Calculated properties

Formula; Symmetry; experimental value; Theory; Formation energy [eV/atom]
Ca3Cu2Ni(PO4)4; P21; -; r2SCAN+U; -2.55
Ca2BiZnO5; Cmc21; -; r²SCAN; -2.10
MnNi6Ir; P4/mmm; -; r²SCAN; -0.09
PaPuS3; Pnma; -; r²SCAN; -2.06
CaHf(AsO4)2; C2/m; -; r²SCAN; -2.37
Cs2Mg(SeO4)2·6H2O Tutton's salt; -; -; r²SCAN; -1.28
CuWO4; P21/c; CuWO4 (P-1): formation enthalpy = -1105 kJ/mol (298 K); r2SCAN+U; -1.66
C17H12FNO; P-1; -; r2SCAN+rVV10; -0.13